Computed values

According to ωB97X-D3(BJ), the pre-reactive complex for the protonolysis reaction TaF5 + H2O2 → Ta(OOH)F4 + HF in the gas phase (multiplicity: singlet) has a Ta-F distance (bond that the reaction breaks) of 1.91 Å, a Ta-F Mayer bond order (bond that the reaction breaks) of 0.90, a H-O distance (bond that the reaction breaks) of 0.98 Å, a H-O Mayer bond order (bond that the reaction breaks) of 0.94, a Ta-O distance (bond that the reaction forms) of 2.30 Å and a Ta-O Mayer bond order (bond that the reaction forms) of 0.36.
According to r²SCAN, a suspended (101)-oriented film, 0.44 nm in thickness, of titanium trialuminide [I4/mmm, No. 139] (D022 structure, 5 atomic layers, both faces Al-terminated and cut 0.87 Å above the next Al layer, 300 K, current along [010], by projection on atomic spheres) (remark: magnetic here, unlike the bulk, perhaps spuriously; functionals differ widely on its moments) has a share of the ballistic conductance (layer 1 from the top, Al) of 10.2 %, a share of the ballistic conductance (layer 2 from the top, Al) of 5.7 % and a share of the ballistic conductance (layer 3 from the top, Ti) of 68.3 %.
According to ωB97M-V without VV10//ωB97X-D3(BJ), gaseous GaHF (name: fluorohydridogallium) has a dipole moment of 2.39 D.
According to r2SCAN on r2SCAN+rVV10 geometries, a surface O atom (bonded to 2 Si; 2.8 Å below the adsorbate-free surface's top heavy atom) beside reacted hexafluorobutadiene (split into C5H3F5 (with CH3 from the slab, with no bond to the surface) and F (on Si)) on amorphous SiO2 surface with Si-CH3 species at an areal density of 4.1 nm⁻² (θ = 0.69 nm⁻²) (remark: one small patch, and a learned potential made the glass; other products may be lower) has a Bader charge of O (ground state) of -1.63 e and a Bader charge of O (with the core hole, counting its charge) of -0.90 e.
At the HSE level, interstitial H near SiO2 on Si-strained Si0.75Ge0.25(110) (5.2 Å into the amorphous SiO2 from interface 2, bonded to 1 O at charge +1, bonded to 1 Si at charge -1, Fermi level at the VBM of Si0.75Ge0.25, against H2 molecules) (remark: one site in one model; not checked against measurements) shows a formation energy (charge 0) of 2.38 eV.
According to rev-vdW-DF2//r2SCAN+rVV10, the reaction SiCl4(g) + H* → SiCl3* + HCl(g) (exchange with a surface group; the two bonds swap partners) at a surface Si atom on hydrogen-terminated Si(110) surface (1.25 nm² surface cell) (remark: not checked against measurements) has an adsorption energy before reaction (negative if bound) of -0.30 eV, a reaction energy (from the separated reactants to the separated products) of 0.64 eV, a reaction energy (from the separated reactants to the adsorbed products, before desorption) of 0.44 eV and a desorption energy of the gaseous product of 0.20 eV.
At the ωB97M-V/SMD//B3LYP-D4 with 12 explicit outer waters level, the aqueous species CoCl5(OH)³⁻ (octahedral, S = 0) (remark: a closed shell was kept, though an open one is lower; a species often fell apart among outer waters) shows a total intrinsic atomic orbital charge on the outer waters of -0.67 e.
At the r2SCAN+rVV10//rev-vdW-DF2 level, Al/Ir-terminated IrAl(110) with adsorbed CH3CCH (remark: the same calculation in rev-vdW-DF2 missed its lab check on binding energies) shows a harmonic free energy of adsorption at 10 Pa (200 °C) of -1.68 eV, a harmonic free energy of adsorption at 10 Pa (300 °C) of -1.41 eV and a harmonic free energy of adsorption at 10 Pa (400 °C) of -1.14 eV.
At the ωB97M-V//ωB97X-D3(BJ) level, the gas-phase dissociation Al(iPr)Cl⁻ → AlCl⁻ + iPr (remark: not checked against measurements) shows a dissociation energy at 0 K of 2.53 eV.
According to r2SCAN+rVV10, ZrCl4(ads) on a-Al2O3, OH site density 7.2 /nm² (intact molecule, surface coverage 0.90 nm^-2) (remark: not checked against measurements; one small patch, and a learned potential made the glass; the surface is metastable, as it has a lower form; a bond of the surface opens) has an adsorption energy (negative if bound) of -2.61 eV.
At the RPBE//rev-vdW-DF2 level, TaCp(CO)4 adsorbed on Al-terminated Al3Ta(110) (remark: the same calculation in rev-vdW-DF2 missed its lab check) shows an adsorption energy (negative if bound) of 1.12 eV and a formation energy (against Ta(s), CH4(g), H2O(g) and H2(g)) of 15.13 eV.
At the transition-state theory on r2SCAN-D4//PBE0-D3(BJ) level, the gas-phase reaction W(NMe2)6 + H2O → W(NMe2)5(OH) + HNMe2 (remark: not checked against measurements; the barrier from the reactants' complex may be much higher) shows a log10 of the rate per molecule in s⁻¹ under 100 Pa of the co-reactant (200 °C) of -18.4, a log10 of the rate per molecule in s⁻¹ under 100 Pa of the co-reactant (300 °C) of -14.8 and a log10 of the rate per molecule in s⁻¹ under 100 Pa of the co-reactant (400 °C) of -12.3.
According to DFT-LDA, an SnS-type monolayer of GeS (at -2% strain along the armchair axis with the other axis held, relaxed from a polar start) (remark: not checked against measurements) has a 2D stress along the armchair axis (positive if tensile) of -0.70 N/m and a 2D stress along the zigzag axis (positive if tensile) of -0.66 N/m.
According to HSE, KCu4Sb2 [R-3m, No. 166] (r2SCAN-relaxed structure) has a mean Fermi velocity of 10.1 ×10⁵ m/s.
At the TASK level, In substituting for Hf near the a-HfO2/a-InGaZn4O7 interface (at a depth of 0.7 Å in amorphous HfO2 from interface 1, 5-fold coordinated by O) (remark: one site in one model; a metastable level in HSE06; the same calculation in HSE06 missed its lab check) shows a transition level above valence band of amorphous InGaZn4O7 (+1/0) of 0.49 eV and a transition level above valence band of amorphous InGaZn4O7 (0/-1) of 0.51 eV.
At the r2SCAN+rVV10 + spin-orbit coupling level, nitrogen adatom on a free-standing trigonal-prismatic (2H) MoS2 monolayer (remark: the same atoms are lower as another defect; such values missed their lab check) shows a transition level above valence band (+1/0) of 0.14 eV, a transition level below conduction band (+1/0) of 1.59 eV, a transition level relative to the vacuum level (+1/0) of -5.99 eV, a transition level above valence band (0/-1) of 1.21 eV, a transition level below conduction band (0/-1) of 0.52 eV and a transition level relative to the vacuum level (0/-1) of -4.92 eV.
According to transition-state theory on rev-vdW-DF2//r2SCAN+rVV10, the reaction [C4H9N]H* + Ru(EtCp)2 → [C4H9N]Ru(EtCp)* + EtCpH (Ru(EtCp)2 = bis(ethylcyclopentadienyl)ruthenium) at a full inhibitor layer of butylamine (bound by BuNH2 → C4H10N* + ½ H2; 2.5 per nm²) on pristine Ru(0001) (A = 1.57 nm², P = 10 Pa) (remark: not checked against measurements; an unconfirmed saddle; with estimated vibrations) has a log10 of the rate constant of the reaction from the adsorbed state in s⁻¹ (250 °C) of -10.9.
According to transition-state theory on PBEsol, a single Rh adatom at an A step (with a square microfacet), with Ag in every second site of its edge, of Rh(111) (remark: the same calculation in r2SCAN+rVV10 missed its lab check on barriers; the adatom is metastable, as it's lower once it enters or rearranges the surface; the added element's arrangement is assumed) has a rate per path of descending the step by a hop (25 °C) of 1.5e-11 s⁻¹, a rate per path of descending the step by a hop (100 °C) of 7e-07 s⁻¹, a rate per path of descending the step by a hop (250 °C) of 0.14 s⁻¹ and a rate per path of descending the step by a hop (400 °C) of 130 s⁻¹.
According to r2SCAN on r2SCAN+rVV10 geometries, a Hf atom (bonded to 4 Cl and H) of intact adsorbed HfCl4 on Si0.5Ge0.5(100)-(2×1), with one H on each dimer atom (coverage 0.82 per nm²) (remark: one random arrangement of the alloy) has a Bader charge of Hf (ground state) of 2.31 e.
At the ωB97M-V/SMD//B3LYP-D4 level, the aqueous cleavage of the Si-C bond of SiF3-CH3 (a cluster model of a low-k organosilicate) by OH⁻ (4 further explicit waters, etchant at 1 mol/L, associative path) (remark: this method missed its lab check; in ωB97M-V/SMD it lies below a neighboring minimum, so is no barrier from that side) shows a Gibbs energy of the first transition state relative to the separated reactants (Si-O forms and H transfer, 25 °C) of 31.8 kJ/mol.
According to RPBE//r2SCAN+rVV10, the reaction MoO2Cl2 → MoOCl2* + O* on bare NiAl(110) (0.92 nm² cell) (remark: not checked against measurements; other bonds change too) has a reaction energy (from the separated reactants to the adsorbed products) of -0.29 eV.
At the r2SCAN on HSE06 geometries level, aluminum on the zirconium site (Al_Zr) in ordered Hf0.5Zr0.5O2 [Pc, No. 7] (polar orthorhombic phase, Hf and Zr in alternate (001) planes, charge 0, spin 1/2, about C1 symmetry, nucleus: Zr with 7 O at 2.00 to 2.47 Å, 2.47 Å from the atom with the most spin) (remark: a lower, rearranged state exists; the isotropic part is numerically unsure by about 3 MHz; the isotropic part lacks core polarization; in a test radical the isotropic part was over 25% off the all-electron value) shows an isotropic ⁹¹Zr hyperfine coupling a of 5.55 MHz.
At the RPBE//rev-vdW-DF2 level, the fragmentation of the cyclic adsorbate C(CH2CH3)(SiCl3)CHCHCHCH into ethyl-Cp and SiCl3 adspecies on the nickel/silicon-terminated (111) facet of NiSi (remark: not checked against measurements) shows a reaction energy (each species adsorbed separately) of -1.25 eV.
At the r2SCAN+rVV10 level, Mg-substituted polar orthorhombic ZrO2 with Mg on 3.12% of cation sites and 1.56% of the O sites vacant to compensate it (epitaxially strained to the (111) plane of the polar phase at -1% biaxial strain, in its own lowest-energy orientation, single Zr31MgO63 SQS) (remark: not checked against measurements) shows a shortest edge of the pseudocubic cell of 5.047 Å, a middle edge of the pseudocubic cell of 5.075 Å and a longest edge of the pseudocubic cell of 5.240 Å.